Computed values

Within r2SCAN, Mo Σ5 (001) twist GB (bcc) with Ca (A = 0.99 nm² per solute) (remark: only its sign was checked against measurements) is found to have a Rice-Wang change in work of separation per solute atom, solute left in its as-cleaved position (negative if embrittling) of -2.83 eV and a change in work of separation per unit area (solute left in its as-cleaved position) of -0.46 J/m².